Computed values

HfZrO4 (space group Pc), Ga on Hf's site next to a vacancy of O, on the O site with 2 Hf + 1 Zr neighbours at a mean 2.11 Å, net spin 1 μB at charge +2 and 0 μB at charge +1 / r²SCAN + one-dimensional multiphonon theory with HSE06 coupling (remark: one charge would lose its carrier to a band; the host also self-traps holes; from an extrapolated curve; such values missed their lab check badly, and real capture can be far faster) / direct non-radiative multiphonon capture cross-section for holes at 300 K, defect initially in charge state +1 2.6e-22 cm²
amorphous In-Zn oxide (In:Zn = 2:1), O atom (bonded to 2 In and 1 Zn; 3.26 Å from the defect) at an O vacancy with one H 2.8 Å away (charge -1; as H on metal; the missing O was bonded to 3 In; the metals nearest to the vacant site are In at 1.4 Å, Zn at 2.0 Å, Zn at 2.4 Å, In at 2.5 Å and Zn at 3.2 Å) / DFT-r2SCAN (remark: not checked against measurements; a learned potential made the glass; the structure isn't a minimum in HSE06; it may ionize in a larger cell; metals trap two of the electrons, and in HSE06 such forms are almost never as stable as charge +1; without the cell's charged background, about 0.2 eV higher per unit of positive charge; with the core hole its sign may differ) / initial-state oxygen 1s core-electron binding energy minus its mean value in the film without defects -0.15 eV / change in the atom's initial-state O 1s binding energy on introducing the defect -0.09 eV
clean Au(111), ordered monolayer of the phosphonic acid C11H26NO3P (R-PO(OH)2 → RPO3H* + ½ H2, R = 11-aminoundecyl), 1-molecule cell, 3.43 molecules/nm² / BEEF-vdW on rev-vdW-DF2 geometries (remark: this kind of calculation missed its lab check; such changes were mostly too negative; without the herringbone reconstruction) / ΔWF upon coating -0.94 eV
gaseous Cu(nacnac)(NCMe), name: (acetonitrile)(N,N'-dimethyl-2,4-pentanediiminato)copper / G0W0@ωB97X-D3(BJ)//ωB97X-D3(BJ) (remark: not checked against measurements) / binding energy of occupied level 25 counted down from the HOMO, degenerate levels counted once 17.9 eV / binding energy of occupied level 26 counted down from the HOMO, degenerate levels counted once 20.7 eV / binding energy of occupied level 27 counted down from the HOMO, degenerate levels counted once 21.7 eV / binding energy of occupied level 28 counted down from the HOMO, degenerate levels counted once 22.3 eV / binding energy of occupied level 29 counted down from the HOMO, degenerate levels counted once 23.3 eV / binding energy of occupied level 30 counted down from the HOMO, degenerate levels counted once 23.9 eV
O vacancy with added 2 H near the interface of SiO2 on Si(001) (model 2), z = 0.8 Å into Si, with z = 0 at interface 1 / HISS (remark: one site in one model; shallow levels aren't counted) / Fermi-level-independent charge state within the band gap of Si 0.00 e
α-AlF3(01-12) with one added AlF3 unit, reaction Al* + 3 F* + 2 NH3(g) → AlF(NH2)2(g) + 2 HF(g) at the added Al atom (originally bonded to 5 F), 1.92 nm² cell / RPBE//r²SCAN+rVV10 (remark: r2SCAN+rVV10 missed its lab check on which materials etch) / overall reaction energy per atom removed 3.68 eV
La2O3 in non-crystalline form, reaction La-O + CH3OH → La-OCH3 + H-O of one molecule with one La-O bond, one typical site with d(La–O) = 2.41 Å, CN(attacked La) = 6 O, CN(leaving O) = 4 La, ∠La–O–La = 95°, 98° and 110° to this bond / r²SCAN+rVV10 (remark: a learned potential made the glass) / theoretical zone-centre energy gap of the cell prior to the molecule's arrival 3.77 eV
a-HfO2 (6.7 OH/nm²), surface Hf atom (bonded to 6 O, and to Cl of the adsorbate; 3.0 Å below the adsorbate-free surface's top heavy atom) beside intact adsorbed AlMeCl2, adsorbate coverage of 0.84 per nm² / r²SCAN+rVV10 (remark: one small patch, and a learned potential made the glass; partly dissociated, with a bond stretched by over 18%) / length of the shortest hafnium–oxygen bond 2.04 Å / distance from Hf to its farthest bonded O neighbor 2.22 Å / substrate–adsorbate bond distance d(Hf–Cl) 2.68 Å
gaseous GeH3(iBu), name: isobutylgermane / binary-encounter-Bethe (BEB) theory on G0W0 levels//ωB97X-D3(BJ) (remark: not checked against measurements) / electron energy at the ionization cross section maximum 68 eV
thermally activated ALD of Mo on molybdenum (110) with a MoO2Cl2 half-cycle followed by the AlH3(N(CH3)3) half-cycle, doses: 10 Pa for 2 s then 100 Pa for 10 s, with 5 s purges / a mean-field microkinetic model on rev-vdW-DF2 (worse than guessing on published processes) (remark: this model missed its lab check; saturation is unsure, as dense layers rebuild the surface; the cycles deposit an excess of the co-reactant's metal, with solid Al2O3 favoured; the co-reactant alone keeps depositing its own metal) / net growth per cycle of molybdenum at a deposition temperature of 200 °C 0.00 atoms/nm² / net growth per cycle of molybdenum at a deposition temperature of 300 °C 0.00 atoms/nm²
4H-SiC (space group P63mc), P on Si's site next to interstitial C, in its lowest form at each charge / DFT-r2SCAN (remark: the spin is unsure; not checked against measurements) / V_rel (q = +1, E_F = VBM) 10.8 Å³ / relaxation volume (charge state +1, electron reservoir at the CBM) 11.2 Å³ / slope of defect formation energy vs. (001) biaxial tensile strain, charge state +1, Fermi level at VBM -287 meV/% / rate of change of the formation energy with uniaxial-stress tensile strain along [100], q = +1, Fermi energy at the valence band edge, lowest value over orientations -159 meV/% / maximum strain derivative of the defect formation energy over orientations, uniaxial tension along [100], charge state +1, Fermi level at the VBM -27 meV/%
alpha-quartz silica (space group P3221, no. 154), Hf(Si)-S(O) pair, charge -1, spin 1/2, about C1 symmetry, nucleus: O with 2 Si at 1.59 to 1.64 Å, 3.82 Å from the atom with the most spin / r²SCAN on HSE06 geometries (remark: this charge is never the stable one) / electric quadrupole interaction constant eQV_zz/h of O-17 -4.78 MHz / net unpaired spin inside the atomic Voronoi polyhedron 0.037 electrons
a-InGaZnO (In:Ga:Zn = 3:1:2), O atom (bonded to 1 In, 1 Ga and 2 Zn; 3.32 Å from the defect) at an O vacancy holding one H (charge +1; as H on metal; the missing O was bonded to 1 In and 2 Zn; nearest metals Zn at 1.9 Å, Zn at 2.0 Å, In at 2.1 Å, In at 3.3 Å and Ga at 3.4 Å) / LAK on r²SCAN geometries (remark: such values missed their lab check; a learned potential made the glass) / ¹⁷O quadrupole coupling C_Q (eQV_zz/h) 1.60 MHz
bare zinc-blende ZnS(110), etch step HF(g) → F (on 1 Zn) + H (on 1 S), with the surface's Zn-S parted (HF splitting its H-F bond, starting over Zn and S), 1.22 nm² cell / HSE06-D3(BJ)//r²SCAN+rVV10 (remark: not checked against measurements) / adsorption energy of the reactant in the initial state, negative when bound -0.55 eV / energy of the lowest-lying product found for the same dissociation relative to the separated reactants (connectivity may differ from that written) 0.26 eV
the reaction CH2CH* → CH2* + CH* on Al/Ru-terminated RuAl(110) / r²SCAN+rVV10//rev-vdW-DF2 (remark: not checked against measurements; the slab's lower magnetic state isn't used) / reaction energy at infinite separation of the adsorbed species -0.37 eV
m-zirconium dioxide, point defect Rh(Zr), defect charge 0, electron spin 1/2, point symmetry ~C1 / r²SCAN on HSE06 geometries / combined contribution of all oxygen atoms to the net spin magnetisation 0.34 electrons / combined contribution of all rhodium atoms to the net spin magnetisation 0.65 electrons / combined contribution of all zirconium atoms to the net spin magnetisation 0.01 electrons
a-InGaZnO (In:Ga:Zn = 1:4:1), Ga atom (bonded to 5 O; 2.49 Å from the defect) at interstitial H (charge -1; as a hydroxyl; nearest metals Ga at 2.4 Å, Ga at 2.5 Å, Ga at 2.6 Å, Ga at 3.0 Å and In at 3.1 Å) / LAK on r²SCAN geometries (remark: such values missed their lab check; a learned potential made the glass; metals trap two of the electrons, and in HSE06 such forms are almost never as stable as charge +1) / ⁷¹Ga quadrupolar coupling constant C_Q 14.5 MHz
AuAl2 (space group Fm-3m), free-standing 0.8 nm thick (100) film, 5 atomic layers, both faces Al-terminated / PBEsol on rescaled r²SCAN geometries (remark: not checked against measurements) / formation energy per atom relative to the bulk compound at 0 K (chemical potential of excess atoms taken from aluminum metal) 0.466 eV/atom / surface energy per nominal area at 0 K (excess atoms referenced to Al metal) 1.66 J/m2
system of one B atom and an unsupported 1H-WS2 monolayer with one vacant S site in its upper face / r²SCAN+rVV10 (remark: r2SCAN+rVV10 missed the one such barrier measured; bonds of the sheet break open) / energy at the permeation saddle point (free-atom limit taken as zero) -2.17 eV / penetration TS energy referenced to an adatom on the defect-free sheet -0.12 eV
1L MoS2 covered by amorphous HfO2, Hf atom (bonded to 6 O at 1.95 to 2.69 Å; 2.5 Å from the defect's centre; 2.5 Å into the amorphous HfO2 from the interface) at an O vacancy (charge +2; 1.1 Å into the amorphous HfO2 from the interface) in a stack / HSE06 ΔSCF on HSE06+D3(BJ) geometries (remark: atoms' shifts narrowly missed their lab check; one small model of the interface; the defect has rebonded away from its first site; the frozen core made Hf's shifts 21% too large in test molecules) / XPS binding-energy shift of Hf 4f from the same atom's defect-free value 0.96 eV
RuTi (space group Pm-3m, no. 221), dissolved Sn, Δμ_i ≤ 0 and vacancy E_f ≥ 0 as the only bounds on the rich limits, no limits from other compounds / PBEsol on r²SCAN geometries (remark: the same calculation in r2SCAN missed its lab check; this route is in doubt) / activation energy for Ru-vacancy-mediated diffusion at equilibrium under Ru-rich conditions, referenced to the most stable site 9.21 eV / Ru-rich equilibrium activation enthalpy of diffusion via V_Ti, with its most stable site as the zero of energy 4.78 eV / Ti-rich equilibrium activation enthalpy of diffusion via V_Ru, with its most stable site as the zero of energy 5.23 eV / activation energy for Ti-vacancy-mediated diffusion at equilibrium under Ti-rich conditions, referenced to the most stable site 6.84 eV
reaction NiCp(NO)* → Ni(NO)* + (Cp)* on Si-terminated NiSi2(111) precovered with 7.8 Cl per nm², surface cell area 1.15 nm² / harmonic transition-state theory on optB88-vdW//rev-vdW-DF2 (remark: the same calculation in rev-vdW-DF2 missed its lab check on clean surfaces' barriers; an adsorbed state may be short-lived; the surface itself rearranges; the layer rearranges into a higher form than its reference, and a lower one may exist; only an estimate, as no saddle converged; may be too fast, as any rise to the separated fragments isn't counted) / base-10 logarithm of the forward reaction rate constant in s⁻¹ at 200 °C 0.8 / base-10 logarithm of the forward reaction rate constant in s⁻¹ at 300 °C 2.4 / base-10 logarithm of the forward reaction rate constant in s⁻¹ at 400 °C 3.5
clean (10-10) surface of AlN, C atom (bonded to H and 2 C; 3.5 Å above the adsorbate-free surface's top heavy atom) of adsorbed Pt(MeCp)Me3 (with a ligand detached from its metal), adsorbate coverage of 1.08 per nm² / PBEsol ΔSCF on r²SCAN+rVV10 geometries (remark: not checked against measurements; partly dissociated, with a bond stretched by over 18%) / core-level C 1s binding-energy shift (relative to C bonded to H, 2 C and Pt in gaseous Pt(MeCp)Me3, 1.43, 1.43 and 2.33 Å from its heavy neighbours) -1.00 eV
AlBrCl–Br bond-breaking step AlBr2Cl* → AlBrCl* + Br* on Al-terminated D023-ZrAl3(110) / rev-vdW-DF2 (remark: this method puts whole depositions too far uphill) / reaction energy at infinite separation of the adsorbed species -0.09 eV
monoclinic gallium(III) oxide, Li(Ga)-V(O) pair, Ga site: 4-fold O coordination, mean distance 1.84 Å, O site: 3-fold Ga coordination, mean distance 1.91 Å, net moment 1 μB (q = +1) and 0 μB (q = 0) / DFT-HSE06 (remark: such energies were too low in their lab check) / photon energy of vertical emission on electron capture at charge +1, if radiative 1.86 eV
complexation equilibrium [Cr(C2H4NO2)(H2O)4]²⁺ + C2H4NO2⁻ ⇌ [Cr(C2H4NO2)2(H2O)2]⁺ + 2 H2O in water, ligand, in any protonation state: glycinate / LC-ωPBE-D3(BJ)/SMD//B3LYP-D4 with no outer waters (remark: the same calculation in ωB97M-V/SMD missed its lab check; the method's mean absolute error on like measurements is 10.4 log units) / decadic logarithm of the complexation constant at 25 °C 20.9
IGZO (space group P2/m, no. 10), N(O)-W(In) pair, Ga and Zn ordered in rows, charge +1, spin 1/2, on the In site with 6 O at a mean 2.19 Å and the O site with 1 Ga and 3 In at a mean 2.15 Å, about Cs symmetry, nucleus: Zn with 4 O at 1.96 to 2.02 Å, 3.64 Å from the atom with the most spin, mean of 2 alike / PBEsol on HSE06 geometries (remark: sensitive to the k-mesh; the isotropic part lacks core polarization) / isotropic hyperfine coupling constant of ⁶⁷Zn 0.86 MHz / axial component (A∥ − A_iso)/2 of the ⁶⁷Zn hyperfine tensor 0.24 MHz
clean AlSb(110), neutral P atom on Sb's site, 1.61 nm² cell / RPBE//r²SCAN+rVV10 (remark: r2SCAN+rVV10 missed its lab check) / ΔE_seg from layer 6 to the surface layer, negative when the atom prefers the surface layer 0.22 eV / E(layer 2) − E(layer 6) -0.07 eV / total-energy difference E_3rd layer − E_6th layer 0.08 eV / layer-6-to-layer-4 segregation energy, negative values favour segregation -0.01 eV
Nb at an Ta site in a-Ta50N32O18, average over sites / DFT-r2SCAN (remark: not checked against measurements; a learned potential made the glass; sites were chosen for an easy hop of the host's atom) / E_b(solute–V_Ta), neighbouring pair, positive for attraction -0.09 eV / vacancy exchange barrier with a neighboring Ta vacancy 1.38 eV / relative activation energy for vacancy hopping vs Ta (barrier difference less binding) 0.02 eV
an O vacancy near the interface of SiO2 on the polar faces of 4H-SiC (model 3), 0.8 Å into the amorphous SiO2 from interface 1, the Si face, (0001), of 4H-SiC against SiO2, at a site bonded to 2 Si / TASK (remark: one site in one model; one charge is only metastable; the same calculation in HSE06 missed its lab check) / position of the +2/0 charge transition level relative to the valence-band maximum of 4H-SiC -0.56 eV / position of the +1/0 charge transition level relative to the valence-band maximum of 4H-SiC -1.35 eV
a-InGaZnO (In:Ga:Zn = 1:1:2), O atom (bonded to 2 In and 2 Zn at 1.90 to 2.29 Å), quenched, defect-free, sample ID 8 / LAK on r²SCAN geometries (remark: such values missed their lab check; a learned potential made the glass) / ¹⁷O quadrupole coupling C_Q (eQV_zz/h) 1.97 MHz
SiH2Cl2* → SiHCl2* + H* over Si-terminated Mo3Si(110) in the presence of 3.0 CO per nm², surface cell area 1.35 nm² / harmonic transition-state theory on optB88-vdW//rev-vdW-DF2 (remark: the same calculation in rev-vdW-DF2 missed its lab check on clean surfaces' barriers) / log10 of the probability of reaction per impinging gas molecule at 300 °C, provided the layer does not block it 0.0